* a-InGaZnO (In:Ga:Zn = 3:2:1), O atom (bonded to 3 Ga; 3.71 Å from the defect) at interstitial H (charge -1; as a hydroxyl; nearest metals Ga at 2.6 Å, Ga at 2.6 Å, In at 2.6 Å, Ga at 2.6 Å and In at 2.7 Å): r2SCAN (remark: not checked against measurements; a learned potential made the glass; it may ionize in a larger cell; metals trap two of the electrons, and in HSE06 such forms are almost never as stable as charge +1; without the cell's charged background, about 0.2 eV higher per unit of positive charge; with the core hole its sign may differ) initial-state O 1s core-level shift (CLS) from the mean O binding energy in the defect-free film 0.42 eV, initial-state O 1s core-level binding energy shift relative to the same atom in the defect-free structure 0.07 eV
* amorphous In-Ga oxide (In:Ga = 1:5), O atom (bonded to 3 Ga; 3.18 Å from the defect) at interstitial H (charge -1; as a hydroxyl; nearest metals Ga at 2.4 Å, In at 2.6 Å, Ga at 2.6 Å, Ga at 2.9 Å and In at 3.2 Å): r2SCAN (remark: not checked against measurements; a learned potential made the glass; metals trap two of the electrons, and in HSE06 such forms are almost never as stable as charge +1; includes a lasting rearrangement of the glass; without the cell's charged background, about 0.2 eV higher per unit of positive charge; with the core hole its sign may differ) initial-state O 1s core-level shift (CLS) from the mean O binding energy in the defect-free film 0.65 eV, initial-state O 1s core-level binding energy shift relative to the same atom in the defect-free structure 0.03 eV
* a-InGaZnO (In:Ga:Zn = 4:1:1), O atom (bonded to 4 In; 3.94 Å from the defect) at an O vacancy holding two H (charge 0; as two H on metals; the missing O was bonded to 4 In; nearest metals In at 2.1 Å, In at 2.2 Å, In at 2.3 Å, In at 2.4 Å and Ga at 3.2 Å): r2SCAN (remark: not checked against measurements; a learned potential made the glass; with the core hole its sign may differ) initial-state O 1s core-level shift (CLS) from the mean O binding energy in the defect-free film 0.51 eV, initial-state O 1s core-level binding energy shift relative to the same atom in the defect-free structure 0.10 eV
* a-InGaZnO (In:Ga:Zn = 1:3:6), O atom (bonded to 1 In and 2 Ga; 2.00 Å from the defect) at interstitial H (charge +1; as a hydroxyl; nearest metals Zn at 2.3 Å, Ga at 2.5 Å, Ga at 2.6 Å, Zn at 2.7 Å and Ga at 3.1 Å): r2SCAN (remark: not checked against measurements; a learned potential made the glass; without the cell's charged background, about 0.2 eV higher per unit of positive charge; with the core hole its sign may differ) initial-state O 1s core-level shift (CLS) from the mean O binding energy in the defect-free film 0.51 eV, initial-state O 1s core-level binding energy shift relative to the same atom in the defect-free structure 0.19 eV
* amorphous ternary oxide containing indium and gallium in a mole ratio of 1 to 2, O atom (bonded to 3 Ga; 3.55 Å from the defect) at an O vacancy (charge 0; the missing O was bonded to 2 In and 2 Ga; nearest metals Ga at 1.5 Å, In at 1.8 Å, In at 2.2 Å, Ga at 2.5 Å and Ga at 3.7 Å): r2SCAN (remark: not checked against measurements; a learned potential made the glass; with the core hole its sign may differ) initial-state O 1s core-level shift (CLS) from the mean O binding energy in the defect-free film 0.09 eV, initial-state O 1s core-level binding energy shift relative to the same atom in the defect-free structure 0.08 eV
* amorphous ternary oxide containing gallium and zinc in a mole ratio of 2 to 1, O atom (bonded to 3 Ga; 2.43 Å from the defect) at an O vacancy holding two H (charge 0; as two H on metals; the missing O was bonded to 2 Ga and 2 Zn; nearest metals Zn at 1.7 Å, Ga at 2.0 Å, Ga at 2.2 Å, Zn at 2.4 Å and Zn at 3.5 Å): r2SCAN (remark: not checked against measurements; a learned potential made the glass; with the core hole its sign may differ) initial-state O 1s core-level shift (CLS) from the mean O binding energy in the defect-free film -0.42 eV, initial-state O 1s core-level binding energy shift relative to the same atom in the defect-free structure 0.28 eV
* amorphous ternary oxide containing indium and gallium in a mole ratio of 3 to 1, O atom (bonded to 2 In and 2 Ga; 3.62 Å from the defect) at an O vacancy holding one H (charge +1; as H on metal; the missing O was bonded to 4 In; nearest metals In at 1.9 Å, In at 2.3 Å, In at 2.6 Å, In at 2.8 Å and In at 3.3 Å): r2SCAN (remark: not checked against measurements; a learned potential made the glass; without the cell's charged background, about 0.2 eV higher per unit of positive charge; with the core hole its sign may differ) initial-state O 1s core-level shift (CLS) from the mean O binding energy in the defect-free film 0.93 eV, initial-state O 1s core-level binding energy shift relative to the same atom in the defect-free structure 0.02 eV
* amorphous In-Ga-Zn oxide (In:Ga:Zn = 2:3:1), O atom (bonded to 2 In, 1 Ga and 1 Zn; 3.04 Å from the defect) at an O vacancy (charge 0; the missing O was bonded to 1 In and 2 Ga; nearest metals Ga at 1.7 Å, Ga at 1.8 Å, In at 2.6 Å, In at 3.2 Å and Zn at 3.5 Å): r2SCAN (remark: not checked against measurements; a learned potential made the glass; with the core hole its sign may differ) initial-state O 1s core-level shift (CLS) from the mean O binding energy in the defect-free film 0.21 eV, initial-state O 1s core-level binding energy shift relative to the same atom in the defect-free structure -0.02 eV
* amorphous ternary oxide containing indium and zinc in a mole ratio of 2 to 1, O atom (bonded to 4 In; 3.12 Å from the defect) at an O vacancy (charge 0; the missing O was bonded to 1 In and 2 Zn; nearest metals Zn at 1.7 Å, In at 1.8 Å, Zn at 2.4 Å, In at 3.5 Å and In at 3.5 Å): r2SCAN (remark: not checked against measurements; a learned potential made the glass; includes a lasting rearrangement of the glass; with the core hole its sign may differ) initial-state O 1s core-level shift (CLS) from the mean O binding energy in the defect-free film -0.02 eV, initial-state O 1s core-level binding energy shift relative to the same atom in the defect-free structure -0.25 eV
* a-InGaZnO (In:Ga:Zn = 10:1:1), O atom (bonded to 3 In and 1 Zn; 2.89 Å from the defect) at interstitial H (charge -1; as a hydroxyl; nearest metals In at 2.5 Å, In at 2.6 Å, In at 2.7 Å, In at 2.7 Å and In at 3.0 Å): r2SCAN (remark: not checked against measurements; a learned potential made the glass; it may ionize in a larger cell; metals trap two of the electrons, and in HSE06 such forms are almost never as stable as charge +1; includes a lasting rearrangement of the glass; without the cell's charged background, about 0.2 eV higher per unit of positive charge; with the core hole its sign may differ) initial-state O 1s core-level shift (CLS) from the mean O binding energy in the defect-free film 0.02 eV, initial-state O 1s core-level binding energy shift relative to the same atom in the defect-free structure -0.25 eV
* a-InGaZnO (In:Ga:Zn = 1:1:4), O atom (bonded to 1 In, 1 Ga and 2 Zn; 2.93 Å from the defect) at an O vacancy (charge +2; the missing O was bonded to 1 In, 1 Ga and 2 Zn; nearest metals Zn at 2.6 Å, In at 2.6 Å, Ga at 2.7 Å, Zn at 2.8 Å and Ga at 3.2 Å): r2SCAN (remark: not checked against measurements; a learned potential made the glass; without the cell's charged background, about 0.2 eV higher per unit of positive charge; with the core hole its sign may differ) initial-state O 1s core-level shift (CLS) from the mean O binding energy in the defect-free film 0.30 eV, initial-state O 1s core-level binding energy shift relative to the same atom in the defect-free structure 0.00 eV
* amorphous Ga2O3, O atom (bonded to 3 Ga; 2.82 Å from the defect) at an O vacancy with one H 2.4 Å away (charge -1; as H on metal; the missing O was bonded to 4 Ga; the metals nearest to the vacant site are Ga at 1.2 Å, Ga at 1.5 Å, Ga at 3.2 Å, Ga at 3.4 Å and Ga at 3.4 Å): r2SCAN (remark: not checked against measurements; a learned potential made the glass; metals trap two of the electrons; without the cell's charged background, about 0.2 eV higher per unit of positive charge; with the core hole its sign may differ) initial-state O 1s core-level shift (CLS) from the mean O binding energy in the defect-free film 0.42 eV, initial-state O 1s core-level binding energy shift relative to the same atom in the defect-free structure 0.11 eV